Calculated properties

At the r²SCAN level, YNiPtGa in P63mc shows a mean Bader charge (Y) of 1.76 e, a mean Bader charge (Ni) of -0.49 e, a mean Bader charge (Pt) of -1.53 e and a mean Bader charge (Ga) of 0.25 e. According to r2SCAN+U, Ti₄Sc₂O₉ in Cc, No. 9 has a mean Bader charge (Sc) of 2.08 e, a mean Bader charge (Ti) of 2.05 e and a mean Bader charge (O) of -1.37 e. According to r²SCAN, GaPd₆Ba₂As in R-3m, No. 166 has a mean Bader charge (Ba) of 1.34 e, a mean Bader charge (Pd) of -0.48 e, a mean Bader charge (Ga) of 0.43 e and a mean Bader charge (As) of -0.24 e. According to r²SCAN, PtNaIO₆ in P-31c, No. 163 has a mean Bader charge (Na) of 0.91 e, a mean Bader charge (Pt) of 1.67 e, a mean Bader charge (I) of 3.47 e and a mean Bader charge (O) of -1.01 e. According to r²SCAN, In₂Pd₃Se₂ in R-3m, No. 166 has a mean Bader charge (Pd) of -0.22 e, a mean Bader charge (In) of 0.77 e and a mean Bader charge (Se) of -0.45 e. At the r2SCAN+rVV10 level, Ba₂N₂I in C2/c, No. 15 shows a mean Bader charge (Ba) of 1.32 e, a mean Bader charge (N) of -0.92 e and a mean Bader charge (I) of -0.80 e. According to r2SCAN+rVV10, InY₄Te₂ in Cmcm, No. 63 has a mean Bader charge (Y) of 1.40 e, a mean Bader charge (In) of -2.21 e and a mean Bader charge (Te) of -1.70 e. At the r²SCAN level, SnGa₂Y₂ in P4/mbm, No. 127 shows a mean Bader charge (Y) of 1.54 e, a mean Bader charge (Ga) of -1.16 e and a mean Bader charge (Sn) of -0.77 e. At the r2SCAN+rVV10 level, FeNbTe4 in Pmn21 shows a mean Bader charge (Fe) of 0.30 e, a mean Bader charge (Nb) of 1.24 e and a mean Bader charge (Te) of -0.39 e. At the r²SCAN level, Sc4Ni2RuGa in R-3m shows a mean Bader charge (Sc) of 1.49 e, a mean Bader charge (Ni) of -1.31 e, a mean Bader charge (Ru) of -1.94 e and a mean Bader charge (Ga) of -1.39 e. According to r²SCAN, WTiAs₄ in Cm, No. 8 has a mean Bader charge (Ti) of 1.44 e, a mean Bader charge (W) of 0.87 e and a mean Bader charge (As) of -0.58 e. At the r²SCAN level, Rh₆TiSc in P4/mmm, No. 123 shows a mean Bader charge (Sc) of 1.61 e, a mean Bader charge (Ti) of 1.57 e and a mean Bader charge (Rh) of -0.53 e.